Computed values

a 6-atom W cluster on bare IrO2(110), lowest heaped or upright form by r²SCAN+rVV10 (remark: may include a change of the surface itself; the thin slab distorts) => minimum intra-cluster W-W bond length 2.46 Å, distance to the nearest surface O atom 1.92 Å, net Bader charge of the cluster 4.73 e, m_s of the cluster (Hirshfeld, net) 2.1 Bohr magnetons, adhesion energy relative to the free cluster frozen in its supported geometry (positive = bound) 23.51 eV